According to DFT (PBEsol), ZrAuSn₂ (P4/mmm) has a softest optical mode frequency at q = 0 (negative if unstable) of 70.34 cm⁻¹.

According to DFT (PBEsol), ordered Cd₀.₂₅Zn₀.₇₅O (R3m) (-1.6% isotropic strain within the (112̄0) plane) (remark: without LO-TO splitting) has an ω_max(Γ) of 575 cm⁻¹.

At the r²SCAN+rVV10 level, Bi₂As₂STe₅ (R3m) (fixed Bi₂Sb₂STe₅ cell) shows a calculated band gap E_g of 0.45 eV.

According to DFT (r2SCAN), NaBO₂ (sodium metaborate) (Cmc2₁) (+3% [010] uniaxial strain, lateral dimensions fixed) has a calculated band gap E_g of 4.77 eV.

According to DFT (r2SCAN), BaCdOSe (P6₃mc) (remark: doubtful: two programs disagree under PBEsol) has a hole effective mass (harmonic mean over directions) of 0.474 m_0.

According to hybrid DFT (HSE06), LiInS (Cmcm) has a mean atomic volume of 22.5 Å3/atom.

At the r²SCAN+D3(BJ) level, SbAsO₂F₂ (P1) shows a highest Γ-point phonon frequency of the simulation cell of 772.1 cm⁻¹.

At the SOGGA level, ordered ZnTe₀.₅Se₀.₅ (P4̄m2) shows a ΔE_mix vs. F4̄3m ZnTe and F4̄3m ZnSe of 22.75 meV/atom.